First-principles data

We ran SG4 on ordered AgIn0.5Ga0.5 (space group P4/mmm) (in the Mg2InGa lattice) and found that its N(E) within ~0.2 eV of E_F is 0.396 states/eV per atom.
We ran PET-OMat-S (machine-learned potential) on Cd2Mg3ZnTe6 (space group P1) and found that its V/N is 34 Å³/atom.
We ran PBEsol on Ta4ZrNbW2Co4 (space group Amm2) (+1.5% biaxial strain in the (001) plane, other dimensions held) (remark: without LO-TO splitting) and found that its highest-frequency Γ mode without LO–TO splitting is 314 cm-1.
We ran MACE-MPA-0 (machine-learned potential) on Sc2NiIr (space group Cmmm) and found that its V/N is 16 Å³/atom.
We ran PBEsol on CrCu3Te3Se (space group R3m) and found that its calculated bandgap energy is 0.0 eV.
We ran PBEsol+D3(BJ) on SrGa2P2 (space group R-3m) and found that its Hill-averaged shear modulus G_H is 46.80 GPa, its Hill-averaged Young's modulus is 114.8 GPa, its elastic constant C11 is 145.1 GPa, its elastic constant C12 is 32.98 GPa, its elastic constant C13 is 38.08 GPa and its elastic constant C33 is 122.3 GPa.
When Pt3S2 (space group R32) is calculated with r2SCAN (remark: without LO-TO splitting), the highest-frequency Γ mode without LO–TO splitting is 290 cm-1.
We ran r2SCAN on Ir3Cu (space group Pmmm) and found that its N(E) within ~0.2 eV of E_F is 0.883 states/eV per atom, its average Fermi velocity is 4.110 10⁵ m/s, its Drude ħω_p (rms average over x, y and z) is 6.322 eV and its direction-averaged ρλ is 6.737 10⁻¹⁶ Ω m².
When BaO3 (space group Aea2) is calculated with PBEsol, the hole eff. mass (directional harmonic avg.) is 2.299 m_0, the Hill-averaged shear modulus G_H is 17.95 GPa, the Hill-averaged Young's modulus is 48.45 GPa, the Poisson's ratio (Hill) is 0.350 and the polycrystalline longitudinal sound velocity is 4.062 km s⁻¹.
When Ru3Ga (space group Fm-3m) is calculated with r2SCAN+rVV10, the N(E) within ~0.2 eV of E_F is 0.908 states/eV per atom, the average Fermi velocity is 2.599 10⁵ m/s, the near-E_F spin polarization is 37.14 % and the largest on-site spin moment is 1.700 μ_B.
When GaAlWO6 (space group P-31c) is calculated with MACE-MPA-0 (machine-learned potential), the elastic constant C44 is 77.45 GPa, the Poisson's ratio (Hill) is 0.295, the polycrystalline longitudinal sound velocity is 6.699 km s⁻¹, the v_t (polycrystal) is 3.614 km s⁻¹ and the Θ_D (elastic) is 550.3 K.
When BaSiP2O8 (space group C2/m) (pressure: 3 GPa) is calculated with MACE-MPA-0 (machine-learned potential), the V/N is 13 Å³/atom.
We ran HSE06 on BeHgSn2As4 (space group I-42m) and found that its electron effective mass is 0.04 m_0.
We ran MACE-MPA-0 (machine-learned potential) on Ca3La4O9 (space group R32) and found that its wavenumber of the lowest-lying optical phonon at the Brillouin zone centre (negative if imaginary) is -103.8 cm-1.
When GaAsS4 (space group I-4) (at 3 GPa) is calculated with rev-vdW-DF2, the calculated minimum direct energy gap is 1.577 eV.
When orthorhombic tin(II) sulfide (space group Pnma) is calculated with PBEsol (remark: doubtful: it relaxed to a cell whose proportions differ from the given one's by over 8%; without LO-TO splitting), the highest-frequency Γ mode without LO–TO splitting is 275 cm-1.
When Hf2V2CN3 (space group Cmmm) is calculated with r2SCAN+rVV10, the V/N is 10 Å³/atom.
We ran PET-OMat-S (machine-learned potential) on zinc-blende BeSe (space group F-43m) (+1.5% biaxial strain in the (001) plane) and found that its V/N is 18 Å³/atom.
When BaCaAgAu2 (space group I-4m2) is calculated with HSE06, the calculated bandgap energy is 0.0 eV.
We ran PBEsol on V2CrMo2 (space group I4mm) and found that its N(E) within ~0.4 eV of E_F is 0.681 states/eV per atom, its maximum phonon frequency at Γ (simulation cell) is 313.9 cm-1 and its ΔE_mix vs. I4/mmm V2Cr3 and I4/mmm V2Mo3 is 27.11 meV/atom.
When ordered Mg0.25Cd0.75Te (space group P3m1) is calculated with PBEsol, the formation energy from the elements is -0.5 eV atom⁻¹.
When Rb2BiIO6 (space group Fm-3m) is calculated with LDA, the electron effective mass is 0.24 m_0.
When Zn7Se5Te2 (space group R3m) is calculated with r2SCAN, the formation energy from the elements is -0.7 eV atom⁻¹.
When Cs3RbCu2P2 (space group Pm) ((100) in-plane biaxial strain of -1.2%) is calculated with r2SCAN (remark: doubtful), the average electronic part of the relative permittivity is 6.117 and the n_∞ (orientational average) is 2.473.